First-principles data

N_O near the a-HfO2/a-InGa3Zn2O8 interface, site in the amorphous InGa3Zn2O8 film, 2.3 Å off interface 1, bonds to 2 gallium and 1 indium
functional: DFT-r2SCAN
remark: one site in one model; a metastable level in HSE06; the glass itself may hold the carrier; includes a wider rearrangement of the stack; not converged with the cell's size; its depth differs with its charge; the same calculation in HSE06 missed its lab check
E(+4/+3) − E_V, with E_V of amorphous InGa3Zn2O8: 1.49 eV
E(+4/0) − E_V, with E_V of amorphous InGa3Zn2O8: 1.32 eV

C interstitial near the amorphous Al2O3/amorphous InGa3Zn2O8 interface, 0.8 Å into the amorphous InGa3Zn2O8 from interface 2, bonded to 1 Ga + 2 O at charge +2, bonded to 1 Ga + 1 In + 1 O at charge 0
functional: DFT-HSE06
remark: one site in one model; one charge is only metastable; the glass itself may hold the carrier; includes a wider rearrangement of the stack; this method missed its lab check
E(+2/0) − E_V, with E_V of amorphous InGa3Zn2O8: 3.52 eV
separation between the amorphous InGa3Zn2O8 conduction-band edge and the +2/0 trap level, E_C − E_t: -0.66 eV
E(+2/0) − E_V, with E_V of amorphous Al2O3: 3.14 eV
separation between the amorphous Al2O3 conduction-band edge and the +2/0 trap level, E_C − E_t: 2.29 eV